First-principles data

free-standing rhombohedral (R3) HfO₂(111) slab with 8 cation layers, indexed on a 5.1 × 5.1 × 5.1 Å cell, bare, faces named by its polarization as cut
functional: one-shot HSE06 on r2SCAN+rVV10 orbitals and geometries
remark: not checked against measurements; the film left that phase as it relaxed, and what it became depends on the search; the k-mesh can miss a band edge
ionization energy (IE) of the surface toward which the polarization points: 4.34 eV
ionisation potential at the negatively polarised face: 8.03 eV
EA of the positively polarized surface: 1.71 eV
EA (negative polar face): 5.40 eV
calculated bandgap (counting any surface states): 2.63 eV